crystal; case; theory; remark; change in adsorption energy from the clean surface (positive if weaker) [eV]
CH3CH(CH3)OH adsorbed on Mo(110) precovered with 2.3 (Cp) per nm²; 1.75 nm² cell; optB88-vdW//rev-vdW-DF2; "the same calculation in rev-vdW-DF2 missed its lab check on clean surfaces; the clean surface's cell may differ in width"; 0.20
CH₃OH adsorbed on the (101̄5) surface of ruthenium precovered with 1.2 dmbd per nm²; 1.69 nm² cell, dmbd: 2,3-dimethylbutadiene; r²SCAN+rVV10//rev-vdW-DF2; "the same calculation in rev-vdW-DF2 missed its lab check on clean surfaces; the clean surface's cell may differ in width"; 0.09